Crystal  Symmetry  System  Functional  Remark  Result
Bi₃SbS₂Te₄  Cm  2D slab, 1-layer slab  PBEsol+D3(BJ)  doubtful  IP 5.16 eV
BiSbS₃  Pnma  2D slab, 2L  PBE+D3(BJ)  -  IP 5.53 eV
selenium  Pbam  -  r2SCAN+D3(BJ)  -  density of states N(E) averaged over approximately E_F ± 0.4 eV 0.446 states/eV per atom
FeS  -  sheet  DFT-LDA  -  WF 5.06 eV